First-principles data

amorphous indium-gallium oxide (1:1 In:Ga), O atom (bonded to 1 In and 2 Ga at 1.81 to 2.32 Å), defect-free, quenched sample 2 by DFT-r2SCAN (remark: such values missed their lab check; a learned potential made the glass) -> quadrupole coupling C_Q of ¹⁷O -3.85 MHz, field-gradient asymmetry η 0.79
t-ZrO2, Zr-site P, with the pure elements as reservoirs by r²SCAN with HSE06 band edges (remark: not checked against measurements) -> formation energy with Fermi level in mid gap 4.78 eV, most stable charge with Fermi level in mid gap 1 e
bare Mo(110), MoCl5 adsorbed on a full inhibitor layer of (dimethylamino)trimethylsilane (bound by SiMe3(NMe2) → SiC5H14N* + ½ H2; 2.0 per nm²), 1.54 nm² cell by transition-state theory on rev-vdW-DF2//r²SCAN+rVV10 (remark: not checked against measurements; the inhibitors move aside, over an unknown barrier; with estimated vibrations) -> Arrhenius activation energy of molecular desorption (400 °C) 2.80 eV, log10 of the rate constant of molecular desorption in s⁻¹ (250 °C) -9.0, log10 of the rate constant of molecular desorption in s⁻¹ (400 °C) -2.9, log10 of the rate constant of molecular desorption in s⁻¹ (550 °C) 0.9
Ti-doped wurtzite GaN with Ti on 18.8% of cation sites and charge-compensating vacancies on 6.25% of cation sites, stress-free, one quasi-random Ga36Ti9N48 cell by r²SCAN+rVV10 (remark: not checked against measurements) -> static permittivity perpendicular to c (at fixed strain) 10.56, static permittivity along c (at fixed strain) 12.66
[SnCl(H2O)3]⁺(aq), seesaw, singlet by B3LYP-D4/C-PCM with no outer waters -> highest harmonic wavenumber 3813 cm-1
amorphous In-Ga-Zn oxide (In:Ga:Zn = 1:2:1), O atom (bonded to 2 Ga and 1 Zn at 1.84 to 2.06 Å), defect-free, quenched sample 2 by LAK on r²SCAN geometries (remark: such values missed their lab check; a learned potential made the glass) -> quadrupole coupling C_Q of ¹⁷O 4.15 MHz
low-density amorphous InGaZnO4 (5.24 g/cm³), In atom (bonded to 6 O at 2.05 to 2.56 Å), defect-free, quenched sample 5 by HSE06 on r²SCAN geometries (remark: such values missed their lab check, which had only other elements; a learned potential made the glass) -> quadrupole coupling C_Q of ¹¹⁵In -261 MHz
Ga2O3 (C2/m), β-gallia-type structure, axes b < c < a, β = 104°, in tension along [100], other stresses relaxed by RPBE -> true tensile stress (at 10% tensile strain) 5.47 GPa
gas-phase ion-pair formation e⁻ + HfEt(NMe2)3 → HfEt(NMe2)2⁺ (rearranged) + NMe2⁻ + e⁻ by ωB97M-V//ωB97X-D3(BJ) (remark: not checked against measurements) -> thermochemical threshold energy at 0 K 9.07 eV
one Fe atom on free-standing monolayer 1T-PtSe2 with two Se vacancies, one in each face and as close as they can be by rev-vdW-DF2 on r²SCAN+rVV10 geometries (remark: the same calculation in r2SCAN+rVV10 missed its lab check) -> binding energy (at its deepest site, against the free atom, positive if bound) 4.49 eV, energy relative to the free atom (at the transition state for passing through) -3.86 eV, energy relative to an adatom on the pristine sheet (at its deepest site) -2.27 eV, energy relative to an adatom on the pristine sheet (at the transition state for passing through) -1.63 eV
m-phase ZrO2 (P21/c) with a cerium content of 6.25% of all cations, clamped to the polar phase's (001) plane at +3% biaxial strain, in its own lowest orientation, one quasi-random Zr30Ce2O64 cell by DFT-PBEsol (remark: not checked against measurements) -> shortest edge of the pseudocubic cell 5.130 Å, middle edge of the pseudocubic cell 5.229 Å, longest edge of the pseudocubic cell 5.432 Å
O vacancy decorated with NH near the interface of amorphous HfO2 on amorphous In2O3, 0.6 Å into the amorphous In2O3 from interface 1 by DFT-HSE06 (remark: one site in one model; the passivant doesn't stay bonded at the defect; this method missed its lab check) -> isotropic N-14 hyperfine coupling of the atom with the most spin (charge state +3) 32.3 MHz
Cu_Co in CoSi(100) (Co/Si-terminated, site depth 4.3 Å) by rev-vdW-DF2 (remark: this method missed its lab check on pure metals; the clean slab may be magnetic) -> substitution energy (Cu taken from solid Cu, Co returned to ferromagnetic solid Co) 1.25 eV
amorphous indium gallium zinc oxide with an atomic ratio of In:Ga:Zn = 1:1:2, O atom (bonded to 2 Ga and 1 Zn; 2.69 Å from the defect) at an O vacancy holding two H (charge +2; as one H on metal and a hydroxyl; the missing O was bonded to 2 In and 2 Zn; nearest metals Zn at 1.8 Å, In at 2.1 Å, In at 2.4 Å, Zn at 3.0 Å and Ga at 3.4 Å) by DFT-r2SCAN (remark: such values missed their lab check; a learned potential made the glass) -> quadrupole coupling C_Q of ¹⁷O 3.99 MHz, field-gradient asymmetry η 0.78
amorphous Al2O3 film surface with an areal OH density of 7.2/nm², reaction SiMe3(NMe2) → SiMe3* + NMe2* (SiMe3(NMe2) = (dimethylamino)trimethylsilane), 1.11 nm² cell by HSE06-D3(BJ)//r²SCAN+rVV10 (remark: not checked against measurements; one patch of a glass that a learned potential made; the slab has a lower form) -> reaction energy (from the separated reactants to the adsorbed products) 0.01 eV
normal Si-Si bond with added oxygen near the Si(001)/SiO2 interface in model 3, 1.6 Å into the Si from interface 1 by DFT-HSE06 (remark: one site in one model; this method missed its lab check) -> isotropic Si-29 hyperfine coupling of the atom with the most spin (charge state +1) -263.7 MHz
two-atom system of uncharged As and Ta in free space, lowest electronic state found, head-on collision, by centre-of-mass energy by scalar-relativistic Hartree-Fock (remark: not checked against measurements) -> distance of closest approach (at 300 eV) 0.900 Å, distance of closest approach (at 1000 eV) 0.667 Å, distance of closest approach (at 3000 eV) 0.4922 Å
gaseous GaMe2(Me-amd), name: (N,N'-dimethylacetamidinato)dimethylgallium by binary-encounter-Bethe (BEB) theory on Hartree-Fock orbitals with an ωB97M-V threshold (remark: not checked against measurements) -> electron-impact ionization rate coefficient (Maxwellian electrons, kT = 2 eV) 7.4e-16 m³/s, electron-impact ionization rate coefficient (Maxwellian electrons, kT = 3 eV) 4.9e-15 m³/s, electron-impact ionization rate coefficient (Maxwellian electrons, kT = 5 eV) 3e-14 m³/s, electron-impact ionization rate coefficient (Maxwellian electrons, kT = 10 eV) 1.5e-13 m³/s
V_O defect in the interface region of Al2O3 on Al0.25Ga0.75N(0001), 0.8 Å into the amorphous Al2O3 from interface 1, the Ga face, (0001), of Al0.25Ga0.75N against Al2O3, at a site bonded to 2 Al + 1 Ga, Fermi level at the VBM of Al0.25Ga0.75N, against O2 molecules by DFT-r2SCAN (remark: one site in one model; a nearby site is lower; a lower state of another sort isn't counted; a lower structure may be missing; not checked against measurements) -> formation energy (charge +2) 1.97 eV
HfO2/nitrided SiO2/Si(001), Si dangling bond (backed by three Si) (charge +1; 1.3 Å into the Si from the Si/SiO2 interface at the channel's upper face; nearest its centre are Si at 0.0 Å, Si at 2.3 Å and Si at 2.3 Å) in a stack by PBEsol on HSE06 geometries (remark: atoms' shifts narrowly missed their lab check; one small model of the interface) -> initial-state Si 2p binding-energy shift caused by the defect (one atom 3.7 Å from the defect's centre, the higher in value of 2 sorts there) 0.25 eV, initial-state Si 2p binding-energy shift caused by the defect (one atom 3.8 Å from the defect's centre) 0.29 eV, initial-state Si 2p binding-energy shift caused by the defect (one atom 4.0 Å from the defect's centre) 0.36 eV, initial-state Si 2p binding-energy shift caused by the defect (mean over 2 atoms 4.1 Å from the defect's centre) 0.24 eV
H interstitial in amorphous In-Ga-Zn-O (In:Ga:Zn = 1:1:4), charge -1, as a hydroxyl whose O is bonded to Zn at 2.05 Å, Zn at 2.12 Å, Zn at 2.13 Å, with the next O 2.67 Å from H by DFT-r2SCAN (remark: a learned potential made the glass; this method's wavenumbers just missed their lab check) -> harmonic O-H stretch wavenumber 3733 cm-1, O-H bond length 0.965 Å, Bader charge of H 0.54 e
Al(Me-amd)Cl2 adsorbed on Al-terminated θ-CuAl2(001), Me-amd: N,N'-dimethylacetamidinate by r²SCAN+rVV10//rev-vdW-DF2 (remark: the same calculation in rev-vdW-DF2 missed its lab check on binding energies) -> harmonic free energy of adsorption at 10 Pa (200 °C) -0.29 eV, harmonic free energy of adsorption at 10 Pa (300 °C) 0.07 eV, harmonic free energy of adsorption at 10 Pa (400 °C) 0.43 eV
gas-phase dissociative electron attachment e⁻ + TaCl3(OMe) → TaCl2(OMe)⁻ + Cl by ωB97M-V//ωB97X-D3(BJ) (remark: not checked against measurements) -> thermochemical threshold energy at 0 K 3.46 eV
Pt3/Co(0001), lowest heaped or upright form by RPBE -> shortest Pt-Pt distance within the cluster 2.52 Å, shortest distance to a surface Co atom 2.40 Å, net Bader charge on the cluster -0.93 e, net Hirshfeld spin moment on the cluster 1.3 μB, adhesion energy against the free cluster frozen in this shape (positive if bound) 6.37 eV